DFT results

With r2SCAN+U, we obtain for orthorhombic Rb₂CrO₃ (Pbcn) (remark: the magnetic order is undecided) a magnetic moment per atom of 0.3 μ_B/atom. With r2SCAN+rVV10, we obtain for BaBe2O3 (P63/mmc) a magnetic moment per atom of 0.0 μ_B/atom. With HSE06, we obtain for double perovskite Ba₂InNbO₆ a magnetic moment per atom of 0.0 μ_B/atom. With HSE06, we obtain for tetragonal Sr₄As₂O (I4/mmm) a magnetic moment per atom of 0.0 μ_B/atom.